Computed values

Task: estimate the LDA result for rhombohedral TaTe2 (tantalum(IV) telluride) (R-3m) (+1.5% strain applied along the [11-20] axis).
Answer: minimum optical phonon frequency ω_min at the Γ point (imaginary modes negative) 111.7 cm^-1

Q: What does PBEsol give for hexagonal BTaC2 (P63mc)?
A: The minimum optical phonon frequency ω_min at the Γ point (imaginary modes negative) is -85.18 cm^-1.

Q: What does PET-OMat-S (machine-learned potential) give for Cr4GaSiC2 (P-6m2)?
A: The minimum optical phonon frequency ω_min at the Γ point (imaginary modes negative) is 98.40 cm^-1.

Task: estimate the PBEsol result for Pt2Al3 (P-3m1) (-1.6% biaxial strain in the (0001) plane).
Answer: minimum optical phonon frequency ω_min at the Γ point (imaginary modes negative) 115.3 cm^-1

Q: What does PET-OMat-S (machine-learned potential) give for NbCu (R-3m)?
A: The minimum optical phonon frequency ω_min at the Γ point (imaginary modes negative) is 103.5 cm^-1.

Task: estimate the PET-OMat-S (machine-learned potential) result for monoclinic Zr4V4W3Re (C2/m).
Answer: minimum optical phonon frequency ω_min at the Γ point (imaginary modes negative) 89.10 cm^-1

Task: estimate the PBE result for NiAs-type scandium monotelluride ((0001)-plane biaxial strain: +2%).
Answer: minimum optical phonon frequency ω_min at the Γ point (imaginary modes negative) 116.7 cm^-1

Q: What does PBE give for L10 AuAg (P4/mmm) (-3% strain applied along the [100] axis)?
A: The minimum optical phonon frequency ω_min at the Γ point (imaginary modes negative) is 82.40 cm^-1.

Q: What does SevenNet-0 (machine-learned potential) give for trigonal LuF3 (lutetium(III) fluoride) (P-3m1) (-1.2% strain applied along the [0001] axis)?
A: The minimum optical phonon frequency ω_min at the Γ point (imaginary modes negative) is 123.8 cm^-1.

Task: estimate the PET-OMAD-S (machine-learned potential) result for WV2 (Fd-3m).
Answer: minimum optical phonon frequency ω_min at the Γ point (imaginary modes negative) 148.1 cm^-1

Q: What does SevenNet-0 (machine-learned potential) give for orthorhombic Hf3Co4Ni2Si6 (F222)?
A: The minimum optical phonon frequency ω_min at the Γ point (imaginary modes negative) is 41.70 cm^-1.

Task: estimate the PBEsol result for orthorhombic Ga3AlP4 (Pmm2).
Answer: minimum optical phonon frequency ω_min at the Γ point (imaginary modes negative) 90.14 cm^-1, average ε∞ 10.03 and direction-averaged n(0) 3.168

Task: estimate the PET-OMat-S (machine-learned potential) result for rhombohedral TiCr3O6 (R3).
Answer: minimum optical phonon frequency ω_min at the Γ point (imaginary modes negative) 153.6 cm^-1

Q: What does rev-vdW-DF2 give for CdS (P63/mmc)?
A: The minimum optical phonon frequency ω_min at the Γ point (imaginary modes negative) is 56.19 cm^-1.

Task: estimate the MACE-MPA-0 (machine-learned potential) result for cubic AgAu2Sn (F-43m).
Answer: minimum optical phonon frequency ω_min at the Γ point (imaginary modes negative) 72.98 cm^-1

Task: estimate the MACE-MPA-0 (machine-learned potential) result for trigonal PdPtTe2 (P-3m1).
Answer: minimum optical phonon frequency ω_min at the Γ point (imaginary modes negative) 38.34 cm^-1

Task: estimate the PET-OMat-S (machine-learned potential) result for tetragonal Y2Co2AlAs (P4mm).
Answer: minimum optical phonon frequency ω_min at the Γ point (imaginary modes negative) 115.7 cm^-1

Q: What does LDA give for 1T-titanium(IV) selenide ((0001)-plane biaxial strain: -0.8%)?
A: The minimum optical phonon frequency ω_min at the Γ point (imaginary modes negative) is 144.3 cm^-1.

Q: What does PBEsol give for rhombohedral CuAlTi2O6 (R3)?
A: The minimum optical phonon frequency ω_min at the Γ point (imaginary modes negative) is 85.67 cm^-1.

Q: What does MACE-MPA-0 (machine-learned potential) give for orthorhombic TaNb3AsP3 (Pmm2)?
A: The minimum optical phonon frequency ω_min at the Γ point (imaginary modes negative) is 79.15 cm^-1.

Q: What does GFN1-xTB (tight binding) give for orthorhombic Ge7Si (Pmm2) ((100)-plane biaxial strain: +3%)?
A: The minimum optical phonon frequency ω_min at the Γ point (imaginary modes negative) is 63.75 cm^-1.

Q: What does PBEsol give for ZB indium monophosphide ((001)-plane biaxial strain: -3%)?
A: The minimum optical phonon frequency ω_min at the Γ point (imaginary modes negative) is 305.2 cm^-1.

Task: estimate the PW91 result for rhombohedral ZnGeN2 (zinc germanium dinitride) (R3m) ((0001)-plane biaxial strain: -0.8%).
Answer: minimum optical phonon frequency ω_min at the Γ point (imaginary modes negative) 120.5 cm^-1

Task: estimate the PBEsol result for GaIn3O6 (R3).
Answer: minimum optical phonon frequency ω_min at the Γ point (imaginary modes negative) 126.4 cm^-1, average ε∞ 4.964 and direction-averaged n(0) 2.228